{"formula": "Mg2Lu2Si2Te (01-15)", "sg": "#166", "xc": "r²SCAN+rVV10", "ionization energy [eV]": 3.9}
{"formula": "CdGeN2", "sg": "I-42d", "case": "(110) surface", "xc": "r²SCAN+rVV10", "ionization energy [eV]": 5.8}
{"formula": "MgHfO3 (magnesium hafnate)", "sg": "#161", "case": "(11-20) facet", "xc": "DFT (r2SCAN)", "ionization energy [eV]": 6.8}
{"formula": "Cs3AsS4 (cesium tetrathioarsenate)", "sg": "#62", "case": "(010) facet", "xc": "r²SCAN+rVV10", "ionization energy [eV]": 4.0}